First-principles data

hybrid DFT (HSE06) gives As_N in β-silicon nitride (lowest-energy configuration for each charge state) (remark: its two charges lie on unlike sites or axes; not checked against measurements) a (+2/0) charge transition level above the VBM at -1.5% hydrostatic volume change of 1.613 eV, a (+2/0) charge transition level above the VBM at +1.5% hydrostatic volume change of 1.675 eV, an ε(+2/0) − E_VBM at -2% biaxial (001) strain of 1.261 eV, an ε(+2/0) − E_VBM at +2% biaxial (001) strain of 2.047 eV, a thermodynamic transition level (+2/0) relative to the valence band maximum, uniaxial stress along [100] giving -1% strain, energetically preferred orientation of 1.506 eV and a thermodynamic transition level (+2/0) relative to the valence band maximum, uniaxial stress along [100] giving +1% strain, energetically preferred orientation of 1.634 eV.